At the HSE12 level, In-site Fe (Fe_In) (6-fold site) in Pt2In3 (space group P-3m1) (5.56% Fe) shows a density of states within about 0.4 eV of the Fermi energy of 0.215 states/eV per atom, a spin polarization near EF of -11.68 %, a net μ_spin per cell of 3.723 μB and a max. atomic spin moment ms of 3.624 μB. At the HSE06 hybrid DFT level, a neutral F vacancy defect (Vac_F) in a sheet of ZrP2O6F2 (33-atom cell) (remark: doubtful) shows an E_vac − E_VBM of 7.29 eV. According to r2SCAN meta-GGA, a neutral Fe vacancy defect (Vac_Fe) in FeNiZn2 (space group P4mm) (32-atom cell) has a density of states within about 0.4 eV of the Fermi energy of 0.468 states/eV per atom, a spin polarization near EF of -36.90 %, a net μ_spin per cell of 23.67 μB and a max. atomic spin moment ms of 3.015 μB. At the HSE06 hybrid DFT level, the Rb2PdF3Cl (110) surface (space group Amm2) (7.1 Å film) shows an average distance from each atom to its closest neighbor of 2.209 Å, a slab thickness d between the centres of the outermost atoms of 6.555 Å and a shortest nearest-neighbor distance of 1.956 Å. According to r2SCAN meta-GGA, In-site Ge (Ge_In) in Mg2AuIn (space group P4/mmm) (1 in 8) (remark: doubtful: the k-mesh, or the interpolation on it, may be too coarse) has an a-axis lattice constant of 3.348 Å and a c of 7.044 Å. According to r2SCAN+SOC, Nb4WGe3 (space group I4/mcm) (remark: doubtful: it includes the strain energy of another functional's geometry) has a formation energy per atom of -0.45 eV atom⁻¹. According to r2SCAN meta-GGA, a neutral Sb vacancy in LaCu2Sb2S2O4 (space group I4/mmm) (44-atom cell) has a density of states within about 0.4 eV of the Fermi energy of 0.386 states/eV per atom. At the r2SCAN+D3(BJ) level, Sr-site Hf (Hf_Sr) (8-fold site) in monoclinic Sr2SiO4 (1 in 8) shows a net μ_spin per cell of 2 μB. At the r2SCAN meta-GGA level, a slab cut parallel to the (110) plane of MgRuGa (about 14 Å thick, with Sn for the outermost Ga) shows a work function φ of 4.34 eV. According to HSE06 hybrid DFT, Sn-site Al (Al_Sn) in SnSb4Se7 (space group P21/m) (1 in 4) (remark: doubtful: it includes the strain energy of another functional's geometry) has a substitution energy E_sub of -0.07 eV. At the SevenNet-l3i5 (machine-learned potential) level, Cl-site Te (Te_Cl) in K2MgCl2I2 (space group I4/mmm) (1 in 10) shows a substitution energy E_sub of 2.90 eV. According to HSE12s+SOC, the (110) surface of Ti2RuAu (space group P4/mmm) (6.4 Å film) has a density of states within about 0.2 eV of the Fermi energy of 0.641 states/eV per atom. At the DFT-LDA level, Cl-site N (N_Cl) (site 2 of 4) in Sc5CCl8 (space group C2/m) (1 in 16) (remark: doubtful: it includes the strain energy of another functional's geometry) shows a substitution energy E_sub of 1.46 eV. According to DFT-LDA, Co-site Pd (Pd_Co) in Ti2CoGa (space group P4/mmm) (1 in 8) (remark: doubtful: it includes the strain energy of another functional's geometry) has a substitution energy E_sub of -0.09 eV. At the r2SCAN meta-GGA level, ordered K0.5Na0.5GeAs (space group P3m1) shows a formation energy per atom of -0.38 eV atom⁻¹. According to HSE06 hybrid DFT, the PtNi2 (010) surface (space group C2/m) (5.5 Å film) (remark: doubtful: the run may have ended in a false, metastable or unconverged electronic or spin state) has a magnetic moment per atom of 0.82 μB per atom.